According to r2SCAN, Nd4Ni3O8 in I4/mmm has a Neel temperature without 4f moments of 311 K, a mean field temperature without 4f moments of 761 K, a Curie Weiss temperature without 4f moments of 147 K, a magnon bandwidth of 530 meV, a fastest magnon speed of 56 km/s and a slowest magnon speed of 3.5 km/s.